Simulation summary

## Sr2WO4 (I4/mmm), +2% biaxial strain in the (100) plane
DFT (r2SCAN) results
density of states within about 0.2 eV of the Fermi level: 0.300 states/eV per atom
energy relative to the unstrained cell: 7.446 meV/atom
mean in-plane stress, positive in tension: 4.234 GPa

## Pb2SnZnTe4 (P4/mmm)
mBEEF results
density of states within about 0.2 eV of the Fermi level: 0.162 states/eV per atom

## CsCl-type MgLa
optB88-vdW results
density of states within about 0.2 eV of the Fermi level: 0.975 states/eV per atom
mean Fermi velocity: 3.779 10⁵ m/s
shear modulus (Hill average): 20.35 GPa

## Hf2CSe (P63/mmc), +2.4% biaxial strain in the (0001) plane, other dimensions held
rev-vdW-DF2 results
density of states within about 0.2 eV of the Fermi level: 0.190 states/eV per atom